First-principles data

Task: estimate the HSE06 hybrid DFT result for MnCr2CuN (P4/mmm).
Answer: calculated electronic band gap 0.00 eV